DFT results

formula & symmetry & functional & result \\
\hline
Y4MgRuZn2 & R-3m & r²SCAN & ε$_{2}$ at 0.5 eV excluding the intraband (Drude) term 69; ε$_{2}$ at 0.75 eV excluding the intraband (Drude) term 45; ε$_{2}$ at 1 eV excluding the intraband (Drude) term 20; ε$_{2}$ at 1.25 eV excluding the intraband (Drude) term 16; ε$_{2}$ at 1.5 eV excluding the intraband (Drude) term 17; ε$_{2}$ at 2 eV excluding the intraband (Drude) term 17 \\
Rh3AuGa2 & P4/mmm & r²SCAN & ε$_{2}$ at 3 eV excluding the intraband (Drude) term 11; ε$_{2}$ at 5 eV excluding the intraband (Drude) term 5.5 \\